Computed values

crystal; space group; method; remark; result
Ag1 O2 Sr1; C2/m; DFT-PBEsol; doubtful; "mean electronic relative permittivity 10.65; long-wavelength refractive index (mean over directions) 3.264"
Hf1 Zr2; I4/mmm; DFT-r2SCAN; -; volume 23.0 Å³/atom
S4 Sn1 W1; P-6m2; HSE06+D3(BJ); -; lowest optical phonon at the zone centre (negative if imaginary) 29.39 cm⁻¹
K1 Na1 Sb2 Zn2; P-3m1; DFT-HSE06; -; electron effective mass 0.10 m_e
Ag1 F6 Ga1 Rb2; P-3m1; DFT (LDA); doubtful: it includes the strain energy of another functional's geometry; formation energy -2.51 eV/atom
MoPt2Co; P4/mmm; DFT-HSE06; "doubtful: differences from other cells or methods may come from unequal k-meshes, smearings or other settings; without LO-TO splitting"; highest zone-center phonon 243 cm-1
Al1 Mo4 N2 Ru1; P-6m2; DFT-r2SCAN; -; density of states within about 0.2 eV of the Fermi level 0.642 states/eV per atom
C4 Ge7 Sn1; P3m1; DFT-HSE06; -; calculated band gap 0.00 eV